| crystal | functional | remark | E(substitutional Ni) − E(most stable Ni state there) [eV] | interstitial or interstitialcy Ni defect energy, with the most stable Ni state there as zero [eV] |
|---|---|---|---|---|
| Ni diffusion along the Σ3(111)[1$\bar{1}$0] symmetric tilt GB in bcc W | r²SCAN | this method missed its lab check | 0.27 | 0.00 |